Calculated properties

Q: What does PET-OMat-S (machine-learned potential) give for NiCo3GeSi3 [R3, rhombohedral] ([11-20]–[1-100] shear strain: +0.75%)?
A: The energy relative to the unstrained cell is 0.196 meV/atom and the shear stress is 0.721 GPa.

Task: estimate the SevenNet-l3i5 (machine-learned potential) result for Pb2HfSnO6 [I4/m] (-1.6% biaxial strain in the (100) plane).
Answer: energy relative to the unstrained cell 6.289 meV/atom and mean in-plane stress, positive in tension -4.559 GPa

Task: estimate the DFT-PBEsol result for Pb3Ge3WO12 [R3] (-1% biaxial strain in the (0001) plane).
Answer: energy relative to the unstrained cell 0.649 meV/atom and mean in-plane stress, positive in tension -0.461 GPa

Q: What does GFN1-xTB (tight binding) give for Sn2SiGe3 [P3m1, trigonal] (-1% (0001) biaxial strain)?
A: The energy relative to the unstrained cell is 1.878 meV/atom and the mean in-plane stress, positive in tension is -1.110 GPa.

Q: What does MACE-MPA-0 (machine-learned potential) give for MnMg4O5 [R-3m, rhombohedral] (uniaxial strain ∥ [0001]: -1.6%)?
A: The energy relative to the unstrained cell is 2.187 meV/atom and the uniaxial stress, positive in tension is -4.310 GPa.

Task: estimate the PET-OMat-S (machine-learned potential) result for TiSnS4 [Pc] (+1.2% biaxial strain in the (001) plane) (remark: doubtful: it relaxed to a cell whose proportions differ from the given one's by over 8%).
Answer: energy relative to the unstrained cell 0.979 meV/atom and mean in-plane stress, positive in tension 0.559 GPa

Q: What does PET-OMat-S (machine-learned potential) give for PdPtNb2Si2 [Pmn2_1, orthorhombic] ((001)-plane biaxial strain: +3%, cell clamped out of plane)?
A: The energy relative to the unstrained cell is 36.53 meV/atom and the mean in-plane stress, positive in tension is 11.79 GPa.

Task: estimate the PET-OMat-S (machine-learned potential) result for hexagonal ZnS (-1.2% (11-20) biaxial strain).
Answer: energy relative to the unstrained cell 2.529 meV/atom and mean in-plane stress, positive in tension -1.621 GPa

Task: estimate the CHGNet 0.3.0 (machine-learned potential) result for Fe7Pd [Cmmm] (+2% uniaxial strain along [100], other dimensions held).
Answer: energy relative to the unstrained cell 2.362 meV/atom and uniaxial stress, positive in tension 3.137 GPa

Q: What does DFT-PBEsol give for Sb4TeSe [P-3m1, trigonal] (uniaxial strain ∥ [0001]: +1.5%)?
A: The energy relative to the unstrained cell is 0.550 meV/atom and the uniaxial stress, positive in tension is 0.547 GPa.

Q: What does EAM (force field) give for Mo2W [Fmmm, orthorhombic] (uniaxial strain ∥ [001]: +4.5%)?
A: The energy relative to the unstrained cell is 33.20 meV/atom and the uniaxial stress, positive in tension is 15.08 GPa.

Task: estimate the MACE-MPA-0 (machine-learned potential) result for Ag3In2Sn [P4/mmm] (+1.5% uniaxial strain along [100]).
Answer: energy relative to the unstrained cell 0.318 meV/atom and uniaxial stress, positive in tension 0.304 GPa

Task: estimate the MACE-MPA-0 (machine-learned potential) result for In2Al5AsSb4P2 [Cm] (+1% uniaxial strain along [100], other dimensions held).
Answer: energy relative to the unstrained cell 0.727 meV/atom and uniaxial stress, positive in tension 0.850 GPa

Q: What does SevenNet-0 (machine-learned potential) give for Ta2O5 [Cmmm, orthorhombic] (uniaxial strain ∥ [010]: -0.75%)?
A: The energy relative to the unstrained cell is 0.608 meV/atom and the uniaxial stress, positive in tension is -1.875 GPa.

Task: estimate the DFT-PBEsol result for Sc3Ga5BAl3N12 [P31m, trigonal] (-3% (10-10) biaxial strain).
Answer: energy relative to the unstrained cell 21.15 meV/atom and mean in-plane stress, positive in tension -9.771 GPa

Q: What does DFT-PBE give for KLiNb2O6 [R3m] (-0.8% biaxial strain in the (0001) plane)?
A: The energy relative to the unstrained cell is 0.837 meV/atom and the mean in-plane stress, positive in tension is -0.981 GPa.

Q: What does DFT-PBE give for a 2D sheet of Sb2Se2Te (+3% in-plane biaxial strain) (remark: doubtful)?
A: The energy relative to the unstrained cell is 13.01 meV/atom.

Task: estimate the Stillinger-Weber (force field) result for HgCd3Te4 [Cm, monoclinic] ((010)-plane biaxial strain: -1.5%, cell clamped out of plane).
Answer: energy relative to the unstrained cell 4.828 meV/atom and mean in-plane stress, positive in tension -1.554 GPa

Task: estimate the MACE-MPA-0 (machine-learned potential) result for TiSi2TaC4 [P3m1] (+3% uniaxial strain along [0001]).
Answer: energy relative to the unstrained cell 10.04 meV/atom and uniaxial stress, positive in tension 8.747 GPa

Task: estimate the DFT-PBEsol result for NiAuIn2 [P2/m] (+1.5% biaxial strain in the (100) plane, other dimensions held) (remark: doubtful).
Answer: energy relative to the unstrained cell 5.401 meV/atom

Task: estimate the PET-OMat-S (machine-learned potential) result for Li2TaNbO6 [Amm2] (-0.75% biaxial strain in the (100) plane).
Answer: energy relative to the unstrained cell 0.551 meV/atom and mean in-plane stress, positive in tension -0.838 GPa

Q: What does PET-OMat-S (machine-learned potential) give for Sc2PBr2Cl [Pmmm] (-1% biaxial strain in the (010) plane)?
A: The energy relative to the unstrained cell is 2.187 meV/atom and the mean in-plane stress, positive in tension is -1.442 GPa.

Q: What does DFT-PBE give for a 2D sheet of MoW2S6 (+2.4% in-plane uniaxial strain perpendicular to the shortest lattice vector)?
A: The energy relative to the unstrained cell is 6.940 meV/atom and the uniaxial stress, positive in tension is 3.105 N/m.

Q: What does MEAM (force field) give for Ni3Fe2Mn [P2/m, monoclinic] (+3% (001) biaxial strain)?
A: The energy relative to the unstrained cell is 17.49 meV/atom and the mean in-plane stress, positive in tension is 7.580 GPa.

Q: What does DFT-PBE give for Sn3InAu [Cc, monoclinic] (+0.5% (100) biaxial strain) (remark: doubtful)?
A: The energy relative to the unstrained cell is 0.172 meV/atom.

Task: estimate the PET-OMAD-S+D3(BJ) (machine-learned potential) result for Mo2SSe2Te [P2_1/m, monoclinic] (-1.2% (001) biaxial strain).
Answer: energy relative to the unstrained cell 3.599 meV/atom and mean in-plane stress, positive in tension -2.528 GPa

Task: estimate the PET-MAD-S 1.6 (machine-learned potential) result for SnIn4Ag5 [Cm, monoclinic] (+1% (010) biaxial strain).
Answer: energy relative to the unstrained cell 0.822 meV/atom and mean in-plane stress, positive in tension 0.597 GPa

Task: estimate the DFT-PBEsol result for Co2CuO2S2 [Imma, orthorhombic] (uniaxial strain ∥ [001]: +1%).
Answer: energy relative to the unstrained cell 0.323 meV/atom and uniaxial stress, positive in tension 0.993 GPa

Q: What does DFT-r2SCAN give for Cd2HgTe3 [P3m1] (+0.75% shear strain between [1-100] and [11-20])?
A: The energy relative to the unstrained cell is 0.117 meV/atom and the shear stress is 0.121 GPa.

Task: estimate the PET-MAD-S 1.6 (machine-learned potential) result for a sheet of HfZrO3Te (+1% uniaxial strain along a shortest lattice vector).
Answer: energy relative to the unstrained cell 0.695 meV/atom and uniaxial stress, positive in tension 1.099 N/m

Task: estimate the MACE-MPA-0 (machine-learned potential) result for SiO2 [I4/mmm, tetragonal] (+1% (001) biaxial strain).
Answer: energy relative to the unstrained cell 1.804 meV/atom and mean in-plane stress, positive in tension 1.616 GPa

Q: What does PET-OMat-S (machine-learned potential) give for GaInPSb [Cm, monoclinic] (uniaxial strain ∥ [001]: -0.8%)?
A: The energy relative to the unstrained cell is 0.303 meV/atom and the uniaxial stress, positive in tension is -0.415 GPa.